Ni21In2P6 (Fm-3m): theory against experiment

Lattice constant a
- calculated, PBE: 11.09 Å
- lab: 11.112 Å (C6Cr23 type)